hexagonal tricobalt nitride was studied in PBEsol, where its volume per atom equals 9.2 Å3/atom.
TlGa2Al3As6 in P3m1 was studied in PET-OMat-S (machine-learned potential), where its volume per atom equals 24.9 Å3/atom.